Calculated properties

crystal	space group	functional	formation energy [eV per atom]
Ti4AlSe8	F-43m	r2SCAN meta-GGA	-1.3
BiK	P21/c	r2SCAN+rVV10	-0.5
Rh2Ni2Co5	P-1	r2SCAN meta-GGA	0.0
IrNiCa2	R3m	r2SCAN+rVV10	-0.2
Rh2Mg2Sc	Cmmm	r2SCAN meta-GGA	-0.6
Cs2NaAu2	C2/c	r2SCAN meta-GGA	-0.3
CsTl2ZnCl5	I4/mcm	r2SCAN+rVV10	-1.6
Bi2O2S	I4/mmm	r2SCAN meta-GGA	-1.0
Ir4TaCa2Si3	P-4m2	r2SCAN meta-GGA	-0.9
Cs3Y2PuSe6	C2/m	r2SCAN+rVV10	-2.0
V2ThEuO8	I-4m2	r2SCAN meta-GGA	-3.2
Cs3NaBe2Cl8	P-3m1	r2SCAN+rVV10	-2.1
Al4CuPtSr2	Amm2	r2SCAN meta-GGA	-0.6
C38H12F10N4	P-1	r2SCAN+rVV10	-0.2
C5H4ClNO2	P21/c	r2SCAN+rVV10	-0.2
AgTlNaCl3	P21/m	r2SCAN+rVV10	-1.3
TaNiSr2O6	Fm-3m	r2SCAN+U	-2.8
Ba3Pd4Sn2	C2/m	r2SCAN meta-GGA	-0.7
ordered YGa0.5Al1.5	Pmm2	r2SCAN meta-GGA	-0.6
Li2BiSbTe4	P2/m	r2SCAN+rVV10	-0.6
PdMnAsO6	C2/c	r2SCAN+U	-1.3
Sc6CuGa5	Cmmm	r2SCAN meta-GGA	-0.6
MgPbRb2Cl6	Fm-3m	r2SCAN+rVV10	-2.0
Ni10MgSc	Pmmm	r2SCAN meta-GGA	-0.1